Simulation summary

Task: estimate the LAK on r2SCAN geometries result for an H atom (neighbours Zn at 1.60 Å (which has 2 O), In at 2.01 Å (5 O); nearest O at 2.81 and 2.82 Å) at an O vacancy holding one H (charge 0; as H on metal; the missing O was bonded to 2 In, 1 Ga and 1 Zn; nearest metals Zn at 1.6 Å, In at 2.1 Å, In at 2.7 Å, Ga at 3.2 Å and Zn at 3.5 Å) in low-density a-InGaZnO4 (ρ = 5.53 g/cm³) (remark: not checked against measurements; a learned potential made the glass; this form is never the stable one in HSE06).
Answer: ¹H isotropic hyperfine coupling constant 196 MHz, smallest-magnitude eigenvalue of the ¹H hyperfine matrix 191 MHz, middle eigenvalue of the ¹H hyperfine matrix (ordered by magnitude) 192 MHz and ¹H HFCC (largest-magnitude principal component) 205 MHz

Task: estimate the LAK on r2SCAN geometries result for an H atom (neighbours Zn at 1.60 Å (which has 3 O), Zn at 1.86 Å (4 O); nearest O at 2.54 and 2.59 Å) at an O vacancy holding one H (charge 0; as H on metal; the missing O was bonded to 4 Zn; nearest metals Zn at 1.9 Å, Zn at 1.9 Å, Zn at 1.9 Å, Zn at 2.7 Å and Zn at 2.9 Å) in amorphous Ga-Zn oxide (Ga:Zn = 1:5) (remark: not checked against measurements; a learned potential made the glass; it may ionize in a larger cell; this form is never the stable one in HSE06).
Answer: ¹H isotropic hyperfine coupling constant 84.9 MHz, smallest-magnitude eigenvalue of the ¹H hyperfine matrix 80.2 MHz, middle eigenvalue of the ¹H hyperfine matrix (ordered by magnitude) 80.9 MHz and ¹H HFCC (largest-magnitude principal component) 93.4 MHz

Q: What does LAK on r2SCAN geometries give for an H atom (neighbours In at 1.78 Å (which has 4 O), Zn at 1.89 Å (3 O); nearest O at 2.44 and 2.50 Å) at an O vacancy holding one H (charge 0; as H on metal; the missing O was bonded to 2 In, 1 Ga and 1 Zn; nearest metals In at 1.9 Å, Zn at 2.0 Å, Ga at 2.6 Å, In at 2.6 Å and Zn at 3.0 Å) in a-In–Ga–Zn–O with cation ratio In:Ga:Zn = 1:3:6 (remark: not checked against measurements; a learned potential made the glass; this form is never the stable one in HSE06)?
A: The ¹H isotropic hyperfine coupling constant is 14.7 MHz, the smallest-magnitude eigenvalue of the ¹H hyperfine matrix is 13.6 MHz, the middle eigenvalue of the ¹H hyperfine matrix (ordered by magnitude) is 14.0 MHz and the ¹H HFCC (largest-magnitude principal component) is 16.4 MHz.

Q: What does r2SCAN give for an H atom (neighbours Zn at 1.75 Å (which has 4 O), Ga at 1.80 Å (4 O), In at 2.40 Å (4 O); nearest O at 2.52 and 2.55 Å) at an O vacancy holding one H (charge 0; as H on metal; the missing O was bonded to 2 In, 1 Ga and 1 Zn; nearest metals Zn at 1.9 Å, In at 1.9 Å, Zn at 2.7 Å, In at 2.7 Å and In at 3.5 Å) in a-In–Ga–Zn–O with cation ratio In:Ga:Zn = 4:1:1 (remark: not checked against measurements; a learned potential made the glass; it may ionize in a larger cell; this form is never the stable one in HSE06)?
A: The ¹H isotropic hyperfine coupling constant is 39.1 MHz, the smallest-magnitude eigenvalue of the ¹H hyperfine matrix is 37.6 MHz, the middle eigenvalue of the ¹H hyperfine matrix (ordered by magnitude) is 37.8 MHz and the ¹H HFCC (largest-magnitude principal component) is 41.9 MHz.

Q: What does LAK on r2SCAN geometries give for an H atom (neighbours Zn at 1.70 Å (which has 4 O); nearest O at 2.32 and 2.50 Å) with the most spin in its sphere at interstitial H (charge 0; as H on metal; nearest metals Zn at 1.7 Å, Zn at 2.8 Å, Ga at 2.9 Å, In at 3.2 Å and In at 3.3 Å) in a-In–Ga–Zn–O with cation ratio In:Ga:Zn = 2:1:2 (remark: a learned potential made the glass; the structure isn't a minimum in HSE06; this form is never the stable one in HSE06)?
A: The ¹H isotropic hyperfine coupling constant is 976 MHz, the smallest-magnitude eigenvalue of the ¹H hyperfine matrix is 974 MHz, the middle eigenvalue of the ¹H hyperfine matrix (ordered by magnitude) is 975 MHz and the ¹H HFCC (largest-magnitude principal component) is 978 MHz.

Task: estimate the r2SCAN result for an H atom (neighbours Ga at 1.60 Å (which has 3 O), Ga at 1.97 Å (4 O); nearest O at 2.30 and 2.52 Å) at an O vacancy holding one H (charge 0; as H on metal; the missing O was bonded to 3 Ga; nearest metals Ga at 1.8 Å, Ga at 1.9 Å, Ga at 2.3 Å, Zn at 3.1 Å and Zn at 3.2 Å) in a-Ga-Zn-O (cation ratio Ga:Zn = 1:1) (remark: not checked against measurements; a learned potential made the glass; this form is never the stable one in HSE06).
Answer: ¹H isotropic hyperfine coupling constant 6.7 MHz, smallest-magnitude eigenvalue of the ¹H hyperfine matrix 4.7 MHz, middle eigenvalue of the ¹H hyperfine matrix (ordered by magnitude) 5.7 MHz and ¹H HFCC (largest-magnitude principal component) 9.7 MHz

Q: What does r2SCAN give for an H that isn't a hydroxyl's at interstitial H (charge 0; with a neutral H atom or a hole on O) in a-In–Ga–Zn–O with cation ratio In:Ga:Zn = 1:1:2 (remark: a learned potential made the glass; such forms are almost never the stable ones; some sites aren't minima in HSE06; most sites ionize in HSE06)?
A: The mean ¹H A_iso over 10 sites is 758 MHz, the lowest of 10 site values of the isotropic ¹H hyperfine parameter is 248 MHz, the isotropic ¹H HFCC (max. of 10 sites) is 1076 MHz, the 1σ spread in A_iso(¹H) across 10 sites is 236 MHz, the isotropic ¹H hyperfine coupling (mean over the 3 sites where it's bonded to 1 Zn) is 1011 MHz and the isotropic ¹H hyperfine coupling (mean over the 4 sites where it's bonded to 2 Zn) is 702 MHz.

Task: estimate the HSE06 on r2SCAN geometries result for an H atom (neighbours Ga at 1.61 Å (which has 3 O); nearest O at 2.55 and 2.64 Å) at an O vacancy holding one H (charge 0; as H on metal; the missing O was bonded to 1 In and 2 Ga; nearest metals Ga at 1.9 Å, In at 2.6 Å, Ga at 2.7 Å, In at 3.0 Å and In at 3.6 Å) in amorphous In-Ga-Zn oxide (In:Ga:Zn = 1:2:1) (remark: not checked against measurements; a learned potential made the glass; this form is never the stable one in HSE06).
Answer: ¹H isotropic hyperfine coupling constant 23.9 MHz, smallest-magnitude eigenvalue of the ¹H hyperfine matrix 18.5 MHz, middle eigenvalue of the ¹H hyperfine matrix (ordered by magnitude) 18.7 MHz and ¹H HFCC (largest-magnitude principal component) 34.5 MHz

Task: estimate the HSE06 on r2SCAN geometries result for an H atom (neighbours Zn at 1.74 Å (which has 4 O), Zn at 1.76 Å (4 O); nearest O at 2.30 and 2.36 Å) with the most spin in its sphere at interstitial H (charge 0; as H on metal; nearest metals Zn at 1.7 Å, Zn at 1.8 Å, In at 3.0 Å, In at 3.1 Å and Zn at 3.2 Å) in amorphous In-Zn oxide (In:Zn = 1:1) (remark: a learned potential made the glass; the structure isn't a minimum in HSE06; this form is never the stable one in HSE06).
Answer: ¹H isotropic hyperfine coupling constant 799 MHz, smallest-magnitude eigenvalue of the ¹H hyperfine matrix 796 MHz, middle eigenvalue of the ¹H hyperfine matrix (ordered by magnitude) 800 MHz and ¹H HFCC (largest-magnitude principal component) 801 MHz

Task: estimate the LAK on r2SCAN geometries result for an H atom (neighbours Ga at 1.69 Å (which has 3 O), Zn at 1.71 Å (3 O); nearest O at 2.73 and 2.81 Å) at an O vacancy holding one H (charge 0; as H on metal; the missing O was bonded to 2 Ga and 1 Zn; nearest metals Zn at 1.6 Å, Ga at 1.8 Å, Zn at 3.0 Å, Ga at 3.0 Å and Zn at 3.4 Å) in a-Ga-Zn-O (cation ratio Ga:Zn = 1:2) (remark: not checked against measurements; a learned potential made the glass; this form is never the stable one in HSE06).
Answer: ¹H isotropic hyperfine coupling constant 1.8 MHz, smallest-magnitude eigenvalue of the ¹H hyperfine matrix 0.9 MHz, middle eigenvalue of the ¹H hyperfine matrix (ordered by magnitude) 1.4 MHz and ¹H HFCC (largest-magnitude principal component) 3.2 MHz

Q: What does LAK on r2SCAN geometries give for an H that isn't a hydroxyl's at an O vacancy holding two H (charge +1; with a neutral H atom or a hole on O) in a-In-Zn-O (cation ratio In:Zn = 1:3) (remark: a learned potential made the glass; such forms are almost never the stable ones; some sites aren't minima in HSE06; some sites ionize in HSE06)?
A: The mean ¹H A_iso over 8 sites is 292 MHz, the lowest of 8 site values of the isotropic ¹H hyperfine parameter is 7 MHz, the isotropic ¹H HFCC (max. of 8 sites) is 649 MHz and the 1σ spread in A_iso(¹H) across 8 sites is 232 MHz.

Task: estimate the LAK on r2SCAN geometries result for an H atom (neighbours Ga at 1.69 Å (which has 4 O), Ga at 1.93 Å (3 O), Ga at 2.06 Å (3 O); nearest O at 2.42 and 2.46 Å) at an O vacancy holding one H (charge 0; as H on metal; the missing O was bonded to 3 Ga; nearest metals Ga at 1.6 Å, Ga at 1.8 Å, Ga at 2.0 Å, Ga at 3.2 Å and Ga at 3.4 Å) in Ga2O3 (amorphous) (remark: not checked against measurements; a learned potential made the glass; this form is never the stable one in HSE06).
Answer: ¹H isotropic hyperfine coupling constant 127 MHz, smallest-magnitude eigenvalue of the ¹H hyperfine matrix 113 MHz, middle eigenvalue of the ¹H hyperfine matrix (ordered by magnitude) 116 MHz and ¹H HFCC (largest-magnitude principal component) 154 MHz